crystal, system, functional, result
Pd(111) slab with a single Zn-for-Pd substitution at 4.5 Å depth, -, rev-vdW-DF2, perpendicular height of zinc measured from the outermost atoms of the clean surface -4.51 angstrom; deviation of the zinc atom from the regular lattice position 0.01 angstrom; shortest d(Zn–Pd) 2.73 angstrom; Bader net atomic charge Q(Zn) 0.55 e; maximum host-atom displacement Δr_max 0.03 angstrom
Zn_Mo defect 1.7 Å beneath the Si-terminated hexagonal MoSi2(10-11) surface, Zn does not stay on-site when relaxed, rev-vdW-DF2, perpendicular height of zinc measured from the outermost atoms of the clean surface -0.17 angstrom; deviation of the zinc atom from the regular lattice position 1.62 angstrom; shortest d(Zn–Si) 2.50 angstrom; shortest d(Zn–Mo) 2.79 angstrom; Bader net atomic charge Q(Zn) 0.24 e; maximum host-atom displacement Δr_max 0.50 angstrom
"Zn_Si in NbSi2(10-12) (Si termination, depth 0.4 Å)", -, rev-vdW-DF2, perpendicular height of zinc measured from the outermost atoms of the clean surface -0.17 angstrom; deviation of the zinc atom from the regular lattice position 0.26 angstrom; shortest d(Zn–Si) 2.64 angstrom; shortest d(Zn–Nb) 2.77 angstrom; Bader net atomic charge Q(Zn) -0.09 e; maximum host-atom displacement Δr_max 0.07 angstrom
Zn substituting for one Sc atom at a depth of 0.2 Å in Al/Sc-terminated Al3Sc(111), -, rev-vdW-DF2, perpendicular height of zinc measured from the outermost atoms of the clean surface 0.36 angstrom; deviation of the zinc atom from the regular lattice position 0.60 angstrom; shortest d(Zn–Al) 2.89 angstrom; Bader net atomic charge Q(Zn) -0.23 e; maximum host-atom displacement Δr_max 0.10 angstrom